First-principles data

| Formula | System | Method | Remark | Average H–Si ICOHP of added H bonded to 1 Si [eV] | avg. H-Si bond order from ICOBI, added H on 1 Si |
|---|---|---|---|---|---|
| 0.7 HF nm⁻² on initially bare Si(111) with the (2×2) adatom–rest-atom reconstruction | 1.53 nm^2 surface supercell | r2SCAN+rVV10 | a rebuilt layer, which a real surface needn't reach; from a provisional projection | -5.96 | 0.94 |